{"formula": "wurtzite GaN with La on 16.7% of the cation sites", "case": "(0001) film at -2% biaxial strain, one quasi-random Ga40La8N48 cell", "xc": "LDA", "remark": "the same calculation in r2SCAN+rVV10 missed its lab check", "ε∞ (E ⊥ c)": 6.56, "electronic contribution-only relative permittivity ε_∞,33, 3 ∥ c": 6.81}